First-principles data

At the DFT (r2SCAN) level, ZrMnSb in F-43m shows a largest atomic moment of 2.81 μB, a magnetisation of 0.37 T, a size of the spin polarisation at Fermi level of 96 % and a lead of parallel spins over the best other order of 46 meV per magnetic atom.